DFT results

With HSE06 on r2SCAN+rVV10 geometries, we obtain for the 180° domain wall on (100) in tetragonal PbTi0.750Zr0.250O3 (one random arrangement of 180 sites) (remark: not checked against measurements) a domain wall energy per unit area of 179 mJ/m².
With HSE06 on r2SCAN+rVV10 geometries, we obtain for the (010) 180° DW in polar Pca21-phase HfO2 (with the tetragonal pattern kept and the polar layers shifted by half a cell, at -2% biaxial strain across the polar axis) (remark: not checked against measurements) a domain wall energy per unit area of 397.7 mJ/m² and a domain-wall migration barrier for a one-step shift of the whole wall, with O staying in its cation tetrahedron of 116.5 mJ/m².
Calculations on the 180° domain wall on (11-20) in wurtzite Al0.833Yb0.167N (the armchair inversion boundary, one random arrangement of 240 sites) with r2SCAN on r2SCAN+rVV10 geometries (remark: not checked against measurements) yield a domain wall energy per unit area of 252 mJ/m² and a mean domain-wall motion barrier (rigid planar wall, one step) of 251 mJ/m².
Calculations on the 180° domain wall on (010) in polar orthorhombic (Pca21) ZrO2 (with the tetragonal pattern kept and the polar layers in register, strained across the polar axis by -1.5% along a and 0% along b) with r2SCAN+rVV10 (remark: not checked against measurements) yield a domain wall energy per unit area of 287 mJ/m², a domain-wall migration barrier for a one-step shift of the whole wall, with O staying in its cation tetrahedron of 34.1 mJ/m², a lattice depinning field of a rigid domain wall at 0 K for the path keeping oxygen in its cation tetrahedron of 2.4 MV/cm, a polarization step across the wall, oxygen staying in its cation tetrahedron of 112.0 μC cm⁻² and a domain-wall expansion (wall-normal) of 6 pm.
Calculations on the (100) 180° DW in polar Pca21-phase Hf0.5Zr0.5O2 (with the tetragonal pattern kept and the polar layers in register, cations ordered in planes that alternate along c, at +1% biaxial strain across the polar axis) with PBEsol (remark: not checked against measurements) yield a domain wall energy per unit area of 199.4 mJ/m², a domain-wall migration barrier for a one-step shift of the whole wall, with O staying in its cation tetrahedron of 114.7 mJ/m² and a polarization step across the wall, oxygen staying in its cation tetrahedron of 101.8 μC cm⁻².
Calculations on the (31-40)-oriented 180° domain wall in BN with the wurtzite structure (an IDB* with a kink every 3½ cells, whose step moves those kinks, at -4% biaxial strain across the polar axis) with r2SCAN+rVV10 (remark: not checked against measurements) yield a domain wall energy per unit area of 1086.0 mJ/m² and a polarisation change across the domain wall of 456.2 μC cm⁻².
Calculations on the (10-10)-oriented 180° domain wall in Al0.741Ca0.130Si0.130N with the wurtzite structure (the zigzag inversion boundary IDB*, one random arrangement of 216 sites) with PBEsol on r2SCAN+rVV10 geometries (remark: not checked against measurements) yield a domain wall energy per unit area of 156 mJ/m² and a mean domain-wall motion barrier (rigid planar wall, one step) of 554 mJ/m².
Calculations on the (10-10)-oriented 180° domain wall in BeO with the wurtzite structure (the zigzag inversion boundary IDB*, at +2% biaxial strain across the polar axis) with r2SCAN (remark: not checked against measurements) yield a domain wall energy per unit area of 198.3 mJ/m², an energy barrier for domain-wall motion by one step, per unit area of 457.4 mJ/m² and a polarisation change across the domain wall of 237.2 μC cm⁻².
With r2SCAN+rVV10, we obtain for the (31-40)-oriented 180° domain wall in ZnO with the wurtzite structure (an IDB* with a kink every 3½ cells, whose step moves those kinks, at -1% biaxial strain across the polar axis) (remark: not checked against measurements) a domain wall energy per unit area of 219.2 mJ/m², an energy barrier for domain-wall motion by one step, per unit area of 75.2 mJ/m², a zero-barrier field for rigid domain-wall motion at 0 K of 19 MV/cm and a polarisation change across the domain wall of 179.4 μC cm⁻².
Calculations on the (21-30)-oriented 180° domain wall in CuBr with the wurtzite structure (an IDB* with a kink every 2½ cells, whose step moves those kinks) with r2SCAN+rVV10 (remark: not checked against measurements; the cell's two walls may interact) yield a domain wall energy per unit area of -15.6 mJ/m², an energy barrier for domain-wall motion by one step, per unit area of 41.6 mJ/m² and a zero-barrier field for rigid domain-wall motion at 0 K of 17 MV/cm.
Calculations on the (10-10)-oriented 180° domain wall in GaN with the wurtzite structure (the zigzag inversion boundary IDB*, at +3% biaxial strain across the polar axis) with r2SCAN (remark: not checked against measurements) yield a domain wall energy per unit area of 269.6 mJ/m², an energy barrier for domain-wall motion by one step, per unit area of 444.3 mJ/m² and a polarisation change across the domain wall of 246.3 μC cm⁻².
Calculations on the 180° domain wall on (110) in tetragonal PbTiO3 (held at its room-temperature lattice) with HSE06 on r2SCAN+rVV10 geometries (remark: not checked against measurements) yield a domain wall energy per unit area of 186.8 mJ/m².
Calculations on the (10-10)-oriented 180° domain wall in Al0.750Lu0.250N with the wurtzite structure (the zigzag inversion boundary IDB*, one random arrangement of 216 sites) with LDA on r2SCAN+rVV10 geometries (remark: not checked against measurements) yield a domain wall energy per unit area of 150 mJ/m² and a mean domain-wall motion barrier (rigid planar wall, one step) of 388 mJ/m².
With r2SCAN+rVV10, we obtain for the (10-10)-oriented 180° domain wall in Al0.833Sc0.083B0.083N with the wurtzite structure (the zigzag inversion boundary IDB*, one random arrangement of 216 sites) (remark: not checked against measurements; the walls aren't all flat) a domain wall energy per unit area of 251 mJ/m² and a mean domain-wall motion barrier (rigid planar wall, one step) of 506 mJ/m².
With r2SCAN+rVV10, we obtain for the (21-30)-oriented 180° domain wall in AlN with the wurtzite structure (an IDB* with a kink every 2½ cells, whose step moves those kinks, at -2% biaxial strain across the polar axis) (remark: not checked against measurements) a domain wall energy per unit area of 321.7 mJ/m², an energy barrier for domain-wall motion by one step, per unit area of 247.4 mJ/m², a zero-barrier field for rigid domain-wall motion at 0 K of 31 MV/cm and a polarisation change across the domain wall of 289.3 μC cm⁻².
Calculations on the (11-20)-oriented 180° domain wall in Zn0.750Mg0.250O with the wurtzite structure (the armchair inversion boundary, one random arrangement of 240 sites) with PBEsol on r2SCAN+rVV10 geometries (remark: not checked against measurements) yield a domain wall energy per unit area of 179 mJ/m² and a mean domain-wall motion barrier (rigid planar wall, one step) of 114 mJ/m².
Calculations on the 180° (110) domain wall of tetragonal KNbO3 (at -2% biaxial strain across the polar axis) with LDA on r2SCAN+rVV10 geometries (remark: not checked against measurements) yield a domain wall energy per unit area of 30.5 mJ/m².
Calculations on the (31-40)-oriented 180° domain wall in GaP with the wurtzite structure (an IDB* with a kink every 3½ cells, whose step moves those kinks, at -3% biaxial strain across the polar axis) with r2SCAN+rVV10 (remark: not checked against measurements) yield a domain wall energy per unit area of 360.3 mJ/m², an energy barrier for domain-wall motion by one step, per unit area of 168.6 mJ/m², a zero-barrier field for rigid domain-wall motion at 0 K of 40 MV/cm and a polarisation change across the domain wall of 201.4 μC cm⁻².
With LDA on r2SCAN+rVV10 geometries, we obtain for the 90° H-T (head-to-tail) DW with wall plane (011) in Hf0.75Zr0.25O2 (Pca2_1, No. 29) (a twin that exchanges b and c, by the operation (-a,c,b), cations ordered with one Zr in each 12-atom cell) (remark: not checked against measurements) a domain wall energy per unit area of 610.2 mJ/m² and a domain-wall migration barrier for a one-step shift of the whole wall, with O staying in its cation tetrahedron of 90.8 mJ/m².
With HSE06 on r2SCAN+rVV10 geometries, we obtain for the (10-10)-oriented 180° domain wall in Ga0.500Sc0.500N with the wurtzite structure (the zigzag inversion boundary IDB*, one random arrangement of 216 sites) (remark: not checked against measurements) a domain wall energy per unit area of 164 mJ/m² and a mean domain-wall motion barrier (rigid planar wall, one step) of 163 mJ/m².
Calculations on the (11-20)-oriented 180° domain wall in MgSe with the wurtzite structure (the armchair inversion boundary, at +3% biaxial strain across the polar axis) with HSE06 on r2SCAN+rVV10 geometries (remark: not checked against measurements) yield a domain wall energy per unit area of 60.8 mJ/m² and an energy barrier for domain-wall motion by one step, per unit area of 66.8 mJ/m².
Calculations on the (21-30)-oriented 180° domain wall in ZnS with the wurtzite structure (an IDB* with a kink every 2½ cells, whose step moves those kinks) with LDA on r2SCAN+rVV10 geometries (remark: not checked against measurements) yield a domain wall energy per unit area of 204.7 mJ/m² and an energy barrier for domain-wall motion by one step, per unit area of 98.6 mJ/m².
Calculations on the 180° domain wall on (11-20) in wurtzite MgS (the armchair inversion boundary) with LDA on r2SCAN+rVV10 geometries (remark: not checked against measurements) yield a domain wall energy per unit area of 104.3 mJ/m² and an energy barrier for domain-wall motion by one step, per unit area of 99.5 mJ/m².
Calculations on the (11-20)-oriented 180° domain wall in Al0.667Ga0.333N with the wurtzite structure (the armchair inversion boundary, one random arrangement of 240 sites) with PBEsol on r2SCAN+rVV10 geometries (remark: not checked against measurements) yield a domain wall energy per unit area of 321 mJ/m² and a mean domain-wall motion barrier (rigid planar wall, one step) of 293 mJ/m².
With HSE06 on r2SCAN+rVV10 geometries, we obtain for LiTaO3 (space group R3c), 180° domain boundary on (11-20) (the Y wall, at +1% biaxial strain across the polar axis) (remark: not checked against measurements) a domain wall energy per unit area of 71.2 mJ/m² and an energy barrier for domain-wall motion by one step, per unit area of 15.7 mJ/m².
With PBEsol on r2SCAN+rVV10 geometries, we obtain for the (10-10)-oriented 180° domain wall in Ga0.750Sc0.250N with the wurtzite structure (the zigzag inversion boundary IDB*, one random arrangement of 216 sites) (remark: not checked against measurements) a domain wall energy per unit area of 207 mJ/m².
With r2SCAN+rVV10, we obtain for the (11-20)-oriented 180° domain wall in Al0.333Ga0.667N with the wurtzite structure (the armchair inversion boundary, one random arrangement of 240 sites) (remark: not checked against measurements) a domain wall energy per unit area of 368 mJ/m² and a mean domain-wall motion barrier (rigid planar wall, one step) of 343 mJ/m².
Calculations on the (110) 180° DW in polar Pca21-phase Zr0.75Hf0.25O2 (a twin that exchanges a and b, by the operation (b,-a,-c), cations ordered with one Hf in each 12-atom cell) with r2SCAN (remark: not checked against measurements; the cell's two walls differ) yield a domain wall energy per unit area of 497.6 mJ/m² and a domain-wall migration barrier for a one-step shift of the whole wall, with O staying in its cation tetrahedron of 62.8 mJ/m².
Calculations on the (11-20)-oriented 180° domain wall in Al0.583Mg0.208Zr0.208N with the wurtzite structure (the armchair inversion boundary, one random arrangement of 240 sites) with LDA on r2SCAN+rVV10 geometries (remark: not checked against measurements) yield a domain wall energy per unit area of 215 mJ/m² and a mean domain-wall motion barrier (rigid planar wall, one step) of 147 mJ/m².
Calculations on the (21-30)-oriented 180° domain wall in Zn0.500Mg0.500O with the wurtzite structure (an IDB* with a kink every 2½ cells, whose step moves those kinks, one random arrangement of 216 sites) with r2SCAN on r2SCAN+rVV10 geometries (remark: not checked against measurements) yield a domain wall energy per unit area of 166 mJ/m².
Calculations on the (11-20)-oriented 180° domain wall in CdSe with the wurtzite structure (the armchair inversion boundary, at -3% biaxial strain across the polar axis) with r2SCAN+rVV10 (remark: not checked against measurements) yield a domain wall energy per unit area of 159.5 mJ/m², an energy barrier for domain-wall motion by one step, per unit area of 120.1 mJ/m², a zero-barrier field for rigid domain-wall motion at 0 K of 22 MV/cm and a polarisation change across the domain wall of 108.8 μC cm⁻².
With r2SCAN, we obtain for the (11-20)-oriented 180° domain wall in LiI with the wurtzite structure (the armchair inversion boundary, at +3% biaxial strain across the polar axis) (remark: not checked against measurements) a domain wall energy per unit area of 19 mJ/m², an energy barrier for domain-wall motion by one step, per unit area of 21.5 mJ/m² and a polarisation change across the domain wall of 39.3 μC cm⁻².